{"compound": "second transition state in the aqueous cleavage of the Si-H bond of Si(GeH3)F2-H (a cluster model of SiGe) by HF", "system": "3 further explicit waters, etchant at 1 mol/L, associative path; at this point: Si-H breaks and H transfer", "method": "B3LYP-D4/C-PCM", "silicon–hydrogen separation along the bond to the leaving group [Å]": 1.754, "imaginary frequency magnitude [cm⁻¹]": 661}
{"compound": "activated complex through which SiH4 oxidatively adds to MoI4 in the gas phase to yield MoH(SiH3)I4", "system": "singlet pathway", "method": "ωB97X-D3(BJ)", "length of the breaking Si–H bond [Å]": 3.55, "Mayer bond order of the scissile silicon–hydrogen bond": 0.00, "distance between the Mo and Si atoms of the bond being made [Å]": 2.58, "forming-bond Mo-Si Mayer BO": 0.85, "distance between the Mo and H atoms of the bond being made [Å]": 1.63, "forming-bond Mo-H Mayer BO": 0.81}
{"compound": "the gas-phase addition MoOF4 + SiH4 → MoH(SiH3O)F4", "method": "ωB97X-D3(BJ)", "silicon–hydrogen distance across the broken bond in the product [Å]": 4.20, "Mayer bond order of the broken Si-H bond in the product": 0.00, "r_Mo–H (new bond, product geometry) [Å]": 1.65, "Mayer bond order (MBO) of the newly formed Mo–H bond in the product": 0.93, "r_Si–O (new bond, product geometry) [Å]": 1.72, "Mayer bond order (MBO) of the newly formed Si–O bond in the product": 0.84}
{"compound": "gaseous SiH3(hmds)", "system": "hmds: bis(trimethylsilyl)amido", "method": "PBE0-D3(BJ)", "coordination bond length Si-H, central atom to ligand [Å]": 1.489, "coordination bond length Si-N, central atom to ligand [Å]": 1.730, "q_IAO of the central Si [e]": 0.78, "Bader charge of the central Si atom [e]": 2.83}
{"compound": "bimolecular gas-phase insertion step SiF2 + SiH3N(CH3)2 → CH3N(CH3)SiH2SiHF2", "method": "ωB97X-D3(BJ)", "r(Si–H) of the reacting bond in the first reactant [Å]": 1.49, "BO_Mayer(Si–H) of the reacting bond in reactant 1": 0.95, "Hirshfeld charge of Si in the first reactant [e]": 0.34}
{"compound": "pre-reaction complex of the gas-phase oxidative addition RhCl(PF3)2 + SiH2Cl2 → RhH(SiHCl2)Cl(PF3)2", "system": "singlet state", "method": "ωB97X-D3(BJ)", "silicon–hydrogen distance for the bond that the reaction cleaves [Å]": 1.46, "Si-H Mayer bond order (bond broken by the reaction)": 0.95, "Rh–Si distance (bond formed in the reaction) [Å]": 3.63, "Rh-Si MBO (bond formed on reaction)": 0.00, "Rh–H distance (bond formed in the reaction) [Å]": 3.93, "Rh-H MBO (bond formed on reaction)": 0.00}
{"compound": "third transition state in the aqueous oxidation of the Si-H bond of SiHF2-H by HO2⁻", "system": "3 further explicit waters, etchant at 1 mol/L, multistep oxidation; at this point: Si-O forms and Si-O breaks", "method": "B3LYP-D4/C-PCM", "silicon–hydrogen separation along the bond to the leaving group [Å]": 1.459, "imaginary frequency magnitude [cm⁻¹]": 67, "internuclear distance of the nascent Si–O bond [Å]": 2.809, "angle between the forming bond and the leaving-group bond [°]": 70}
{"compound": "gaseous SiHMe(OEt)", "system": "name: ethoxohydrido(methyl)silicon", "method": "ωB97X-D3(BJ)", "Si–H interatomic distance (central atom to ligand) [Å]": 1.504, "Si–C interatomic distance (central atom to ligand) [Å]": 1.868, "distance between the silicon and oxygen atoms [Å]": 1.652, "C–Si–H angle [°]": 111, "C–Si–O angle [°]": 107, "H–Si–O angle [°]": 109}